Calculated properties

SCAN0 gives BiSbTe5 (Cm) (remark: doubtful: it includes the strain energy of another functional's geometry) an energy relative to the composition-weighted average of Sb2Te5 and Bi2Te5 in their C2/m forms of 1.677 meV atom⁻¹.